Simulation summary

When hexagonal La3MoAs5 (P63/m) is calculated with r2SCAN meta-GGA (remark: the magnetic order is undecided), the magnetic moment per atom is 0.19 μ_B/atom.

We ran r2SCAN+rVV10 on BiCrBPTe6 (P-1) (remark: the magnetic order is undecided) and found that its magnetic moment per atom is 0.30 μ_B/atom.

We ran r2SCAN+rVV10 on CuHgSbSe3 (Cc) and found that its magnetic moment per atom is 0.00 μ_B/atom.

We ran r2SCAN meta-GGA on SiAs9 (C2/m) and found that its magnetic moment per atom is 0.00 μ_B/atom.

When triclinic FeZrO4 (P1) is calculated with r2SCAN+U, the magnetic moment per atom is 0.00 μ_B/atom.

When Co3Al (P4/mmm) is calculated with r2SCAN meta-GGA, the magnetic moment per atom is 1.21 μ_B/atom.

When trigonal VSb2O6 (P-31m) is calculated with r2SCAN+U, the magnetic moment per atom is 0.00 μ_B/atom.

We ran r2SCAN+rVV10 on monoclinic Sn2VO3(BO3) (Pc) (remark: the magnetic order is undecided) and found that its magnetic moment per atom is 0.19 μ_B/atom.

When orthorhombic Co2Ni6Cu2H5 (Cmmm) is calculated with r2SCAN meta-GGA (remark: the magnetic order is undecided), the magnetic moment per atom is 0.00 μ_B/atom.

We ran r2SCAN meta-GGA on monoclinic Zn2MoTc2N6 (Cm) and found that its magnetic moment per atom is 0.00 μ_B/atom.

When rhombohedral Cs4(CN)I3 (R3m) is calculated with r2SCAN meta-GGA, the magnetic moment per atom is 0.00 μ_B/atom.

When Sr2CuTaO6 (R-3) is calculated with r2SCAN+U, the magnetic moment per atom is 0.00 μ_B/atom.

When orthorhombic NiF2 (Pbcn) is calculated with r2SCAN+rVV10, the magnetic moment per atom is 0.00 μ_B/atom.

We ran r2SCAN meta-GGA on Zr2ZnN (Cmcm) and found that its magnetic moment per atom is 0.00 μ_B/atom.

When monoclinic IrZn2Sb (P21/c) is calculated with r2SCAN+rVV10, the magnetic moment per atom is 0.00 μ_B/atom.

When trigonal PdGa2O3 (P3) is calculated with r2SCAN meta-GGA (remark: the magnetic order is undecided), the magnetic moment per atom is 0.07 μ_B/atom.

We ran r2SCAN+U on Mn2GeO5 (C2/c) and found that its magnetic moment per atom is 0.00 μ_B/atom.

When hexagonal InAl2TiO6 (P63/m) is calculated with r2SCAN+U, the magnetic moment per atom is 0.00 μ_B/atom.

When tetragonal InSi2Sb (I4/mmm) is calculated with r2SCAN+rVV10, the magnetic moment per atom is 0.00 μ_B/atom.

When tetragonal Co3Cu5 (P4/mmm) is calculated with DFT (PBEsol) (remark: the magnetic order is undecided), the magnetic moment per atom is 0.60 μ_B/atom.

We ran r2SCAN meta-GGA on cubic Li3AlN2 (Ia-3) and found that its magnetic moment per atom is 0.00 μ_B/atom.

When orthorhombic Ni2NbO5 (Pbcn) is calculated with HSE06 hybrid DFT (remark: the magnetic order is undecided), the magnetic moment per atom is 0.00 μ_B/atom.

When tetragonal Cs2PtI2Cl4 (I4/mmm) is calculated with r2SCAN+rVV10, the magnetic moment per atom is 0.00 μ_B/atom.

When tetragonal Sr5Sn2Ge (I4/mmm) is calculated with r2SCAN meta-GGA (remark: the magnetic order is undecided), the magnetic moment per atom is 0.05 μ_B/atom.

We ran r2SCAN+rVV10 on monoclinic Sc2SnSe5 (Cm) and found that its magnetic moment per atom is 0.00 μ_B/atom.

We ran r2SCAN+U on orthorhombic Al2VO4 (Pma2) and found that its magnetic moment per atom is 0.00 μ_B/atom.

When Ni2Sc2Te5 (P21/m) is calculated with r2SCAN+rVV10, the magnetic moment per atom is 0.00 μ_B/atom.

When orthorhombic SrCoMnN2 (Cmcm) is calculated with r2SCAN meta-GGA, the magnetic moment per atom is 0.46 μ_B/atom.

We ran r2SCAN meta-GGA on orthorhombic SrSc2SiO6 (P212121) and found that its magnetic moment per atom is 0.00 μ_B/atom.

When orthorhombic TiTeF8 (Pbca) is calculated with r2SCAN+rVV10, the magnetic moment per atom is 0.00 μ_B/atom.

We ran r2SCAN+U+rVV10 on orthorhombic BiNi3O6 (P212121) (remark: the magnetic order is undecided) and found that its magnetic moment per atom is 0.03 μ_B/atom.

When In2Si (P21/m) is calculated with r2SCAN meta-GGA, the magnetic moment per atom is 0.00 μ_B/atom.